Simulation summary

Crystal	Symmetry	Case	Method	Remark	Result
PdIrCoY₄	P2/m, no. 10	-	PET-OMat-S (machine-learned potential)	-	bulk modulus B 81 GPa
AlWNbTi	P4mm, no. 99	(110) face, 9.2 Å film	r2SCAN	-	E_surf 2.39 J/m²
LaScSn6	P4/mmm	neutral Sc-on-Sn antisite (next to 4 Sc and 8 Sn), 32-atom cell, from the pure elements	PET-MAD-S 1.6 (machine-learned potential)	-	E_f -1.66 eV
hexagonal ZrO	P-62m, no. 189	Cu incorporated on the Zr sublattice (6-fold site), 1 in 18	PBEsol	-	DOS within ~0.4 eV of EF 0.234 states/eV per atom
Ti4Co2Al5	P2/m	-	MACE-MPA-0 (machine-learned potential)	-	shear modulus (VRH average) 56.52 GPa; modulus of elasticity (Hill average) 146.8 GPa; Poisson's ratio (Hill) 0.299; longitudinal sound velocity vl (polycrystalline) 6.663 km/s; transverse sound velocity vt of the polycrystalline aggregate 3.568 km/s; Debye characteristic temperature from elastic data 479.9 K
LaNiGe3	I4mm	Al substituting for Ge (5-fold site), 1 in 15	r2SCAN	-	energy of substitution -0.01 eV
scheelite-type VLuO₄	I4₁/a, no. 88	(101) face, 9.0 Å film	PBEsol	-	E_surf 1.02 J/m²
BiIn₂Sr	Pmmn, no. 59	(100) face, 9.7 Å film	HSE06	doubtful: it includes the strain energy of another functional's geometry	E_surf 0.39 J/m²